First-principles data

Crystal, Method, Remark, Result
amorphous Te25O62.5Li9.4Nb3.1, r²SCAN+rVV10, a learned potential made the glass, phonon heat capacity Cv(500 K) in the harmonic approximation 0.493 J g⁻¹ K⁻¹; phonon heat capacity Cv(600 K) in the harmonic approximation 0.508 J g⁻¹ K⁻¹
"amorphous Se-Ge-As (30 at.% Ge and 5 at.% As, balance Se)", r²SCAN+rVV10, a learned potential made the glass, phonon heat capacity Cv(100 K) in the harmonic approximation 0.216 J g⁻¹ K⁻¹; phonon heat capacity Cv(150 K) in the harmonic approximation 0.262 J g⁻¹ K⁻¹; phonon heat capacity Cv(200 K) in the harmonic approximation 0.285 J g⁻¹ K⁻¹; phonon heat capacity Cv(250 K) in the harmonic approximation 0.298 J g⁻¹ K⁻¹; phonon heat capacity Cv(300 K) in the harmonic approximation 0.306 J g⁻¹ K⁻¹; phonon heat capacity Cv(400 K) in the harmonic approximation 0.313 J g⁻¹ K⁻¹
"amorphous silicon boron phosphorus oxide (B/(Si+B+P) = 0.37, P/(Si+B+P) = 0.12)", r²SCAN+rVV10, a learned potential made the glass, phonon heat capacity Cv(500 K) in the harmonic approximation 1.03 J g⁻¹ K⁻¹; phonon heat capacity Cv(600 K) in the harmonic approximation 1.11 J g⁻¹ K⁻¹
"amorphous Fe-P-Co (12 at.% P and 5 at.% Co, balance Fe)", r2SCAN, a learned potential made the glass, phonon heat capacity Cv(100 K) in the harmonic approximation 0.246 J g⁻¹ K⁻¹; phonon heat capacity Cv(150 K) in the harmonic approximation 0.337 J g⁻¹ K⁻¹; phonon heat capacity Cv(200 K) in the harmonic approximation 0.385 J g⁻¹ K⁻¹; phonon heat capacity Cv(250 K) in the harmonic approximation 0.413 J g⁻¹ K⁻¹; phonon heat capacity Cv(300 K) in the harmonic approximation 0.429 J g⁻¹ K⁻¹; phonon heat capacity Cv(400 K) in the harmonic approximation 0.447 J g⁻¹ K⁻¹
amorphous Mo54B40W6, r2SCAN, a learned potential made the glass, phonon heat capacity Cv(100 K) in the harmonic approximation 0.143 J g⁻¹ K⁻¹; phonon heat capacity Cv(150 K) in the harmonic approximation 0.202 J g⁻¹ K⁻¹; phonon heat capacity Cv(200 K) in the harmonic approximation 0.243 J g⁻¹ K⁻¹; phonon heat capacity Cv(250 K) in the harmonic approximation 0.273 J g⁻¹ K⁻¹; phonon heat capacity Cv(300 K) in the harmonic approximation 0.295 J g⁻¹ K⁻¹; phonon heat capacity Cv(400 K) in the harmonic approximation 0.322 J g⁻¹ K⁻¹
amorphous Nb68Ti32 oxide, r²SCAN+rVV10, a learned potential made the glass, phonon heat capacity Cv(100 K) in the harmonic approximation 0.211 J g⁻¹ K⁻¹; phonon heat capacity Cv(150 K) in the harmonic approximation 0.326 J g⁻¹ K⁻¹; phonon heat capacity Cv(200 K) in the harmonic approximation 0.414 J g⁻¹ K⁻¹; phonon heat capacity Cv(250 K) in the harmonic approximation 0.480 J g⁻¹ K⁻¹; phonon heat capacity Cv(300 K) in the harmonic approximation 0.530 J g⁻¹ K⁻¹; phonon heat capacity Cv(400 K) in the harmonic approximation 0.595 J g⁻¹ K⁻¹
"amorphous aluminum hafnium silicon oxide (Hf/(Al+Hf+Si) = 0.29, Si/(Al+Hf+Si) = 0.18)", r²SCAN+rVV10, a learned potential made the glass, phonon heat capacity Cv(500 K) in the harmonic approximation 0.582 J g⁻¹ K⁻¹; phonon heat capacity Cv(600 K) in the harmonic approximation 0.611 J g⁻¹ K⁻¹
"amorphous zinc indium tin silicon oxide (In/(Zn+In+Sn+Si) = 0.16, Sn/(Zn+In+Sn+Si) = 0.15, Si/(Zn+In+Sn+Si) = 0.14)", r²SCAN+rVV10, a learned potential made the glass, phonon heat capacity Cv(100 K) in the harmonic approximation 0.206 J g⁻¹ K⁻¹; phonon heat capacity Cv(150 K) in the harmonic approximation 0.296 J g⁻¹ K⁻¹; phonon heat capacity Cv(200 K) in the harmonic approximation 0.366 J g⁻¹ K⁻¹; phonon heat capacity Cv(250 K) in the harmonic approximation 0.418 J g⁻¹ K⁻¹; phonon heat capacity Cv(300 K) in the harmonic approximation 0.456 J g⁻¹ K⁻¹; phonon heat capacity Cv(400 K) in the harmonic approximation 0.507 J g⁻¹ K⁻¹
"amorphous Zr-N (37 at.% N, balance Zr)", r2SCAN, a learned potential made the glass; some cells are partly ordered, phonon heat capacity Cv(500 K) in the harmonic approximation 0.373 J g⁻¹ K⁻¹; phonon heat capacity Cv(600 K) in the harmonic approximation 0.380 J g⁻¹ K⁻¹
"amorphous silicon magnesium yttrium oxide (Mg/(Si+Mg+Y) = 0.32, Y/(Si+Mg+Y) = 0.12)", r²SCAN+rVV10, a learned potential made the glass, phonon heat capacity Cv(500 K) in the harmonic approximation 0.898 J g⁻¹ K⁻¹; phonon heat capacity Cv(600 K) in the harmonic approximation 0.947 J g⁻¹ K⁻¹
"amorphous Se-Ge-Ga (25 at.% Ge and 12 at.% Ga, balance Se)", r²SCAN+rVV10, a learned potential made the glass, phonon heat capacity Cv(500 K) in the harmonic approximation 0.320 J g⁻¹ K⁻¹; phonon heat capacity Cv(600 K) in the harmonic approximation 0.322 J g⁻¹ K⁻¹
amorphous Hf54Zr27Y10Si9 oxide, r²SCAN+rVV10, a learned potential made the glass, phonon heat capacity Cv(100 K) in the harmonic approximation 0.138 J g⁻¹ K⁻¹; phonon heat capacity Cv(150 K) in the harmonic approximation 0.208 J g⁻¹ K⁻¹; phonon heat capacity Cv(200 K) in the harmonic approximation 0.264 J g⁻¹ K⁻¹; phonon heat capacity Cv(250 K) in the harmonic approximation 0.305 J g⁻¹ K⁻¹; phonon heat capacity Cv(300 K) in the harmonic approximation 0.336 J g⁻¹ K⁻¹; phonon heat capacity Cv(400 K) in the harmonic approximation 0.376 J g⁻¹ K⁻¹
"amorphous tantalum gallium titanium silicon oxide (Ga/(Ta+Ga+Ti+Si) = 0.26, Ti/(Ta+Ga+Ti+Si) = 0.22, Si/(Ta+Ga+Ti+Si) = 0.14)", r²SCAN+rVV10, a learned potential made the glass, phonon heat capacity Cv(500 K) in the harmonic approximation 0.489 J g⁻¹ K⁻¹; phonon heat capacity Cv(600 K) in the harmonic approximation 0.510 J g⁻¹ K⁻¹
"amorphous SiBaYON (26.7 at.% Si, 7.6 at.% Ba, 3.8 at.% Y, 51.9 at.% O and 9.9 at.% N)", r²SCAN+rVV10, a learned potential made the glass, phonon heat capacity Cv(100 K) in the harmonic approximation 0.213 J g⁻¹ K⁻¹; phonon heat capacity Cv(150 K) in the harmonic approximation 0.314 J g⁻¹ K⁻¹; phonon heat capacity Cv(200 K) in the harmonic approximation 0.396 J g⁻¹ K⁻¹; phonon heat capacity Cv(250 K) in the harmonic approximation 0.464 J g⁻¹ K⁻¹; phonon heat capacity Cv(300 K) in the harmonic approximation 0.519 J g⁻¹ K⁻¹; phonon heat capacity Cv(400 K) in the harmonic approximation 0.602 J g⁻¹ K⁻¹
"amorphous Te-Ga-Sb (26 at.% Ga and 20 at.% Sb, balance Te)", r²SCAN+rVV10, a learned potential made the glass, phonon heat capacity Cv(500 K) in the harmonic approximation 0.221 J g⁻¹ K⁻¹; phonon heat capacity Cv(600 K) in the harmonic approximation 0.222 J g⁻¹ K⁻¹
"amorphous indium zinc zirconium oxide (Zn/(In+Zn+Zr) = 0.3, Zr/(In+Zn+Zr) = 0.23)", r²SCAN+rVV10, a learned potential made the glass, phonon heat capacity Cv(100 K) in the harmonic approximation 0.187 J g⁻¹ K⁻¹; phonon heat capacity Cv(150 K) in the harmonic approximation 0.272 J g⁻¹ K⁻¹; phonon heat capacity Cv(200 K) in the harmonic approximation 0.336 J g⁻¹ K⁻¹; phonon heat capacity Cv(250 K) in the harmonic approximation 0.382 J g⁻¹ K⁻¹; phonon heat capacity Cv(300 K) in the harmonic approximation 0.414 J g⁻¹ K⁻¹; phonon heat capacity Cv(400 K) in the harmonic approximation 0.454 J g⁻¹ K⁻¹